Calculated properties

crystal & symmetry & system & theory & remark & result \\
\hline
a-Ga$_{2}$O$_{3}$ & - & reaction Ga-O + HCl → Ga-Cl + H-O of one molecule with one Ga-O bond, at one 2.03 Å bond picked for a low transition state, with the attacked Ga bonded to 5 O, and the leaving O to 4 Ga at angles of 92°, 94° and 138° to the bond & r2SCAN on r2SCAN+rVV10 geometries & the same calculation in r2SCAN+rVV10 missed its lab check on reaction energies; a learned potential made the glass; other bonds change too; the search is unsure in glasses with a metal; the molecule splits at another bond first & ΔE$_{rxn}$ (vs. free molecule + empty glass, negative = favourable) 0.17 eV \\
cubic gold & Fm-3m & interstitial H at the coherent twin boundary on (111), relative to its lowest site in the bulk & RPBE on rescaled r2SCAN geometries (VASP) & not checked against measurements & E$_{seg}$ (1.8 Å from the fault midplane, coordinated by 4 Au) -0.025 eV \\
a free-standing (111) film of 6 cation layers cut from polar orthorhombic (Pca21) Hf0.5Zr0.5O2 & - & polar axis c, Hf and Zr in alternate planes, with 1 × (OH⁻ added on the positive face and H⁺ added on the negative face), doped with 1 Ge for Hf per 45 Å² cell, dopants in the outermost cation layer at the polarization's negative face & r2SCAN+rVV10 & not checked against measurements; includes a lasting rearrangement of the host & average effective coordination number of Ge 4.9; average bond length around germanium 1.846 Å; average Bader charge of Ge 2.46 e; avg. bond-vector change (far from dopants) 0.00 Å \\
AlN(10-10) passivated with one NH$_{2}$ group on every outermost Al and one H atom on every outermost N & - & band of the N-H stretch of hydrogen-bonded NH bonded to Al and Hf (one mode per cell) at the reacting site after the step N-H* + HfCl4 → N-HfCl3* + HCl, 0.9 nm² cell & HSE06-D3(BJ) & not checked against measurements; this method's intensities are noisy here, and weak ones by twofold or more; the product may have lower forms & IR intensity per cell from the dynamic dipole normal to the surface 10 km/mol \\
bare (001) surface of monoclinic HfO$_{2}$ & - & Cl atom (in Cl3Si; bonded to Si, and to Hf of the surface) of reacted SiCl4 (split into Cl3Si (on Hf and O) and Cl (on Hf)), coverage 0.95 per nm² & r2SCAN ΔSCF on r2SCAN+rVV10 geometries & not checked against measurements; the surface is metastable, as it has a lower form; includes a rearrangement of the slab; other products may be lower & Cl 2p3/2 binding energy minus that of Cl bonded to Si in gaseous SiCl$_{4}$ -0.73 eV; Cl 2p3/2 binding-energy shift excluding final-state relaxation, relative to Cl bound to Si in gaseous SiCl$_{4}$ 0.55 eV; final-state relaxation contribution to the Cl 2p3/2 chemical shift from chlorine bonded to silicon in the free SiCl$_{4}$ molecule -1.28 eV \\
hydroxylated α-Al$_{2}$O$_{3}$(0001) (15.3 bridging OH nm⁻²) & - & reaction O-H* + Al(iBu)3 → O-Al(iBu)2* + isobutane (first ligand exchange), 1.37 nm² cell & r2SCAN+rVV10 & - & energy of the slab's highest occupied state with respect to vacuum prior to reaction -5.57 eV; vacuum-aligned lowest empty level of the slab before the surface reaction -0.60 eV; change in outward electric dipole moment per cell on forming the activated complex from the unreacted surface -0.60 e Å \\
a rearranged form of α-cristobalite SiO2(101) with NH2, after replacing 1.2 NH2 per nm² by F & - & 1.63 nm² cell & r2SCAN+rVV10 & the surface is metastable, as it has a lower form & E$_{VBM}$ − E$_{vac}$ for the upper half of the slab -6.14 eV; lowest unoccupied eigenvalue of the upper half of the slab, aligned to the vacuum level -0.80 eV \\
aqueous-phase process [V(H$_{2}$O)$_{6}$]³⁺ + C$_{6}$H$_{5}$O$_{7}$³⁻ → [V(C$_{6}$H$_{5}$O$_{7}$)(H$_{2}$O)$_{3}$] + 3 H$_{2}$O & - & ligand, in any protonation state: citrate & ωB97M-V/C-PCM//B3LYP-D4 with no outer waters & the same calculation in ωB97M-V/SMD missed its lab check & base-10 logarithm of the binding constant K at 25 °C 57.8 \\
ScF$_{3}$(100) (5-fold-coordinated site) & - & reaction Sc(CF3COO)* + F* + CF3COOH(g) → Sc(CF3COO)2* + HF(g) at a top Sc atom (originally bonded to 5 F), 1.62 nm² cell & rev-vdW-DF2//r2SCAN+rVV10 & not checked against measurements; a state may be metastable; includes a rearrangement of the surface & reaction energy of the ligand's uptake 0.04 eV \\
germanium & - & sulfur–vacancy complex ($\mathrm{S_{Ge}}$–$\mathrm{V_{Ge}}$), at the measured lattice, charge -1, spin 1/2, about Cs symmetry, nucleus: Ge with 4 Ge at 2.45 to 2.46 Å, 4.33 Å from the atom with the most spin, mean of 2 alike & PBEsol on HSE06 geometries & probably depends on the cell's size; sensitive to the k-mesh & site spin magnetisation (Voronoi-cell integration) 0.015 electrons \\
hydroxylated MgO(111), with 13.1 bridging OH per nm² & - & reaction O-H* + Si2Cl6 → O-Si(SiCl3)Cl2* + HCl (first ligand exchange; SiCl3 = trichlorosilyl), 0.91 nm² cell & r2SCAN+rVV10 & not checked against measurements; includes a rearrangement of the surface; that state lies past the path's highest saddle & reactant E$_{ad}$ (negative for exothermic adsorption) -1.13 eV \\
N$_{2}$H$_{4}$* + F* → NH$_{2}$NH* + HF* on Ir(111) predosed to 7.8 F per nm² & - & 1.03 nm² cell & harmonic transition-state theory on rev-vdW-DF2 & this method missed its lab check on clean surfaces' barriers; a lower minimum lies just before the saddle; may be too fast, as any rise to the separated fragments isn't counted & log10 k$_{fwd}$ (s⁻¹ per site, unit coverages) at 200 °C 7.0; log10 k$_{fwd}$ (s⁻¹ per site, unit coverages) at 300 °C 8.1; log10 k$_{fwd}$ (s⁻¹ per site, unit coverages) at 400 °C 8.8 \\
decomposition of chemisorbed or physisorbed SiHF to surface-bound SiH and F on Co/Si-terminated CoSi$_{2}$(110) & - & - & harmonic transition-state theory on rev-vdW-DF2 & this method missed its lab check on barriers & log10 of the forward rate constant in s⁻¹ at 200 °C 5.7; log10 of the forward rate constant in s⁻¹ at 300 °C 6.8; log10 of the forward rate constant in s⁻¹ at 400 °C 7.7; common logarithm of the rate constant of the back reaction in s⁻¹ per site, at 300 °C and unit coverages 4.9 \\
diffusion of the pair of substitutional Mo and a vacancy on Ni sites in bulk CsCl-type NiAl & - & - & DFT (PBEsol) & not checked against measurements & migration energy 2.61 eV \\
beta-silicon nitride & P6$_{3}$/m & phosphorus–titanium complex ($\mathrm{P_{Si}}$–$\mathrm{Ti_{Si}}$), charge 0, spin 1/2, about C1 symmetry, nucleus: Si with 4 N at 1.67 to 1.76 Å, 2.95 Å from the atom with the most spin & PBEsol on HSE06 geometries & - & site spin magnetisation (Voronoi-cell integration) 0.007 electrons \\
fully passivated Si(100)-2×1 with one OH on each dimer atom along one side of the row and one H on each along the other & - & band of the Si-O stretch of O bonded to Hf and Si (mixed with the Hf-O stretch of O bonded to Hf and Si; one mode per cell) at the reacting site before the step O-H* + O-HfCl3* → (O)2HfCl2* + HCl (earlier: HfCl4 binds at O-H and loses Cl as HCl), 1.2 nm² cell & DFT (PBEsol) & not checked against measurements; rough, from few k-points & per-cell infrared absorption intensity summed over x and y in the surface plane 490 km/mol \\
Ag impurity at the Σ9 (114)[1-10] symmetric tilt grain boundary in face-centered cubic Rh & - & substituting for Rh 1.1 Å from the boundary plane, one solute atom per 1.23 nm² & r2SCAN meta-GGA & this method missed its lab check & ΔE$_{seg}$ (bulk Rh substitutional reference, negative = exothermic segregation) -0.24 eV \\
hydroxylated bixbyite In2O3(111), with 3.4 bridging OH per nm² & - & O atom (bonded to C, and to In of the surface) of intact adsorbed HCOOH, coverage 0.56 per nm² & PBEsol ΔSCF on r2SCAN+rVV10 geometries & at best metastable, as a reacted form is lower & BE(O 1s) relative to E$_{vac}$ of the surface prior to adsorption (single-line experimental calibration) 535.23 eV; O 1s core-level shift with respect to the substrate line 1.17 eV \\
H penetration into stepped Ru(10-15) & - & the most weakly bound atom of an adsorbed layer of 9.9 H atoms/nm² (10 per cell), with the others left on the surface, from its most stable site up to 2.15 Å deep to that 2.15 to 4.3 Å deep, no tunneling & RPBE + harmonic transition-state theory on rescaled rev-vdW-DF2 geometries and vibrations & not checked against measurements & log₁₀[k(200 °C)/s⁻¹] 5.6; log₁₀[k(300 °C)/s⁻¹] 6.9; log₁₀[k(400 °C)/s⁻¹] 7.8 \\
In-Zn-O in the amorphous phase (In:Zn at. ratio 2:1) & - & O atom (bonded to 3 In and 1 Zn; 3.35 Å from the defect) at interstitial H (charge +1; as a hydroxyl; nearest metals Zn at 2.4 Å, In at 2.6 Å, In at 2.8 Å, In at 2.9 Å and In at 3.0 Å) & r2SCAN meta-GGA & such values missed their lab check; a learned potential made the glass; the structure isn't a minimum in HSE06 & C_Q(¹⁷O) 3.42 MHz; asymmetry parameter η of the electric field gradient tensor 0.51 \\
a-In–Ga–Zn–O with cation ratio In:Ga:Zn = 1:4:1 & - & H atom (of a hydroxyl; nearest O at 0.974 and 2.11 Å; its O has Ga at 2.02 Å (which has 5 O), Zn at 2.04 Å (3 O), In at 2.29 Å (6 O)) at interstitial H (charge -1; as a hydroxyl; nearest metals Zn at 2.3 Å, Ga at 2.3 Å, In at 2.5 Å, Ga at 2.8 Å and Ga at 3.0 Å) & r2SCAN meta-GGA & such values missed their lab check, which had only other elements; a learned potential made the glass; metals trap two of the electrons, and in HSE06 such forms are almost never as stable as charge +1 & nuclear quadrupole coupling constant C_Q of ²H 0.273 MHz; asymmetry parameter η of the electric field gradient tensor 0.03 \\
elementary step WCl$_{6}$* → WCl$_{5}$* + Cl* on tetragonal WSi$_{2}$(112) (Si termination) with CH$_{3}$ pre-adsorbed at 4.8 per nm² & - & 1.24 nm² cell & harmonic transition-state theory on RPBE//rev-vdW-DF2 & includes a transfer of charge that depends on the cell, and is probably overstated; the barrier may be too high, as the path starts above the reactants' lowest state; the layer rearranges into a higher form than its reference, and a lower one may exist; the reactant is unbound in this method, so this means little & log10 of the forward rate constant in s⁻¹ at 200 °C 5.1; log10 of the forward rate constant in s⁻¹ at 300 °C 6.4; log10 of the forward rate constant in s⁻¹ at 400 °C 7.3 \\
a-CaMgSi$_{2}$O$_{6}$ & - & reaction Si-O + HF → Si-F + H-O of one molecule with one Si-O bond, at one 1.62 Å bond picked for a low transition state, with the attacked Si bonded to 4 O, and the leaving O to 1 Si and 2 Mg at angles of 110° and 120° to the bond & transition-state theory on r2SCAN+rVV10 & not checked against measurements; a learned potential made the glass; other bonds change too; the highest of 2 saddles; includes the molecule's move from another atom, where it may react more easily; the attacked bond doesn't fully break; no tunnelling or back reaction & log10 of the attempt frequency in s⁻¹ at 25 °C, including the zero-point energy factor 13.2; log10 of the attempt frequency in s⁻¹ at 400 °C, including the zero-point energy factor 13.2; log10 of the attempt frequency in s⁻¹ at 900 °C, including the zero-point energy factor 13.3 \\
gallium(III) arsenide & - & tellurium–zinc complex ($\mathrm{Te_{As}}$–$\mathrm{Zn_{Ga}}$), charge 0, atom: Zn with 3 As at 2.41 Å and 1 Te at 2.68 Å, part of the defect & r2SCAN meta-GGA & - & net Bader charge on Zn in the ground state 0.54 e \\
Ni(111) with adsorbed SiC(CH$_{3}$)(NCH$_{3}$)$_{2}$ & - & - & r2SCAN+rVV10//rev-vdW-DF2 & the same calculation in rev-vdW-DF2 missed its lab check; some starts fell apart, so it may be short-lived & formation energy w.r.t. CH$_{4}$(g) + NH$_{3}$(g) + SiH$_{4}$(g) + H$_{2}$(g) 4.50 eV \\
In-Ga-O in the amorphous phase (In:Ga at. ratio 1:2) & - & Ga atom (bonded to 6 O; to 5 O without the defect; 2.54 Å from the defect) at interstitial H (charge -1; as a hydroxyl; nearest metals In at 2.5 Å, In at 2.5 Å, Ga at 2.5 Å, Ga at 2.6 Å and In at 2.6 Å) & r2SCAN meta-GGA & such values missed their lab check; a learned potential made the glass; metals trap two of the electrons, and in HSE06 such forms are almost never as stable as charge +1 & gallium-71 quadrupolar coupling C_Q -9.7 MHz; asymmetry parameter η of the electric field gradient tensor 0.84 \\
gas-phase ion-pair formation e⁻ + W(NtBu)2(NMe2) → W(NtBu)2⁻ + NMe2⁺ (rearranged) + e⁻ & - & - & PBE0-D3(BJ)//ωB97X-D3(BJ) & not checked against measurements & thermodynamic energy threshold E$_{thr}$ at 0 K 8.60 eV \\
wurtzite ZnO & P63mc & Rh on Zn's site, neutral, 3 unpaired electrons, 1e20 defects/cm³, averaged over directions & HSE06 (partly with r2SCAN force constants) + T-matrix and Boltzmann transport & the same calculation in r2SCAN missed its lab check; leaves out scattering by the defect's spin or reorientation & κ$_{lat}$ at room temperature with the defects modeled as pure mass disorder 48.9 W m-1 K-1; lattice thermal conductivity at room temperature with defect scattering from force-constant changes only 42.4 W m-1 K-1 \\
a-In–Ga–Zn–O with cation ratio In:Ga:Zn = 1:2:1 & - & Zn atom (bonded to 4 O and 1 H; to 4 O without the defect; 2.20 Å from the defect) at an O vacancy holding two H (charge 0; as two H on metals; the missing O was bonded to 2 Ga and 1 Zn; nearest metals Ga at 1.7 Å, Zn at 2.6 Å, Ga at 2.6 Å, Ga at 3.1 Å and Ga at 3.1 Å) & r2SCAN meta-GGA & not checked against measurements; a learned potential made the glass; includes a lasting rearrangement of the glass; with the core hole its sign may differ & initial-state Zn 1s core-level shift (CLS) from the mean Zn binding energy in the defect-free film -0.05 eV; Zn 1s BE shift (initial state only, same atom, defective minus pristine) -0.01 eV \\
Ni2Si & Pnma & interstitial Ni & r2SCAN meta-GGA & not checked against measurements & activation volume of migration along the c axis 0.5 Å^3; ν* (Vineyard), ∥ c 7.0 THz \\
a-In–Ga–Zn–O with cation ratio In:Ga:Zn = 1:3:6 & - & O atom (neighbours Ga at 1.83 Å (which has 4 O), Zn at 1.85 Å (3 O), Zn at 2.01 Å (4 O); 2.59 Å from the defect) at an O vacancy (charge 0; the missing O was bonded to 2 Ga and 1 Zn; nearest metals Ga at 1.5 Å, Ga at 1.6 Å, Zn at 2.4 Å, Ga at 3.3 Å and Zn at 3.5 Å) & LAK on r2SCAN geometries & such values missed their lab check; a learned potential made the glass & C_Q(¹⁷O) 4.26 MHz; asymmetry parameter η of the electric field gradient tensor 0.49 \\
cubic yttrium(III) oxide & Ia-3 & fluorine–zirconium complex ($\mathrm{F_{O}}$–$\mathrm{Zr_{Y}}$), charge +1, spin 1/2, on the Y site with 6 O at a mean 2.28 Å, about C1 symmetry, nucleus: O with 4 Y at 2.24 to 2.31 Å, 4.19 Å from the atom with the most spin & HSE06 hybrid DFT & - & site-projected net spin of p character (PAW sphere) 0.012 electrons \\